Mg3Rh2Au [Cmmm] | PBEsol | density of states within about 0.2 eV of the Fermi level 0.243 states/eV per atom | shear modulus (Hill average) 62.69 GPa | Young's modulus (Hill average) 159.9 GPa | Drude plasma energy (mean over directions) 4.893 eV | resistivity times mean free path, ρλ (mean over directions) 17.07 10⁻¹⁶ Ω m² | Poisson's ratio (Hill average) 0.276
Cd4SeTe3 [P4/mmm] | PBEsol | density of states within about 0.2 eV of the Fermi level 0.419 states/eV per atom
Y3PBi2 [No. 164] | r2SCAN+SOC | density of states within about 0.2 eV of the Fermi level 0.197 states/eV per atom
β-W-type Nb3In, +1% biaxial strain in the (110) plane, other dimensions held | LDA | density of states within about 0.2 eV of the Fermi level 1.566 states/eV per atom | energy relative to the unstrained cell 3.977 meV/atom | mean in-plane stress, positive in tension 3.308 GPa